Calculated properties

the SnAuCu (001) surface (I4/mmm) (d_slab = 19.4 Å) was studied in WC (remark: doubtful: it includes the strain energy of another functional's geometry), where its surface energy γ equals 0.88 J m-2.
PtRh (P4/mmm) was studied in PBEsol, where its calculated density equals 17.37 g/cm^3, its ⟨dNN⟩ equals 2.719 Å, its average distance d_avg from Pt to the 12 nearest atoms equals 2.721 Å and its average distance d_avg from Rh to the 12 nearest atoms equals 2.721 Å.
Within PBEsol, a neutral Ta-on-Si antisite (next to 4 Mo, 5 Si and 1 Ta) in Mo₂WTaSi₈ (Pmmm) (24-atom supercell) is found to have an average DOS within approximately ±0.4 eV of the Fermi level of 0.251 states/eV per atom.
Within PBEsol, substitutional In on the Zn site in ZnCdMgTe₃ (P3m1) (sublattice concentration 1/4) (remark: doubtful: the moment doesn't fit the electron count, so bands are partly filled on this k-mesh) is found to have a total magnetization of the cell of 0.664 μB and a maximum local spin moment of 0.147 μB.
Within PBEsol, substitutional Cl on the Se site (next to 2 Sn and 1 Ti) in Sn₃TiS₆Se₂ (Cm) (sublattice concentration 1/4) is found to have a lattice parameter along the a axis of 12.41 Å, a b-axis lattice constant of 7.489 Å, a c of 7.210 Å, an average nearest-neighbor distance at the 3-coordinate dopant site of 2.709 Å and a relative change in mean atomic volume of 0.014 %.
Within HSE06@PBE, the ordered In₀.₇₅Al₀.₂₅N (112̄0) surface (P3m1) (d_slab = 3.4 Å) is found to have a calculated minimum vertical band gap of 2.398 eV.
Within SevenNet-l3i5+D3(BJ) (machine-learned potential), orthorhombic HfCaO₃ (Pnma) is found to have a volume of 12.7 Å^3/atom.
Substitutional Sn on the Ga site in AlGaO₃ (R3̄) (sublattice concentration 1/8) was studied in AM05 (remark: doubtful: it includes the strain energy of another functional's geometry), where its substitution energy E_sub equals 3.35 eV.